r2SCAN meta-GGA run on orthorhombic Hf-Zr-Ti-Ir compound HfZrTiIr (Imm2, #44) finished: states at Fermi level with spin-orbit coupling = 0.75 per eV per atom, cohesive energy with spin-orbit coupling = 6.21 eV/atom
r2SCAN meta-GGA run on monoclinic vanadium nickel silicide V2NiSi2 (C2/m, #12) finished: electrons per atom (filled shells, V 3d) = 4.0, band centre from the Fermi level (filled shells, V 3d) = -1.97 eV, electrons per atom (filled shells, Ni 3d) = 8.9, band centre from the Fermi level (filled shells, Ni 3d) = -2.87 eV, electrons per atom (filled shells, Si 3p) = 3.1, band centre from the Fermi level (filled shells, Si 3p) = -4.32 eV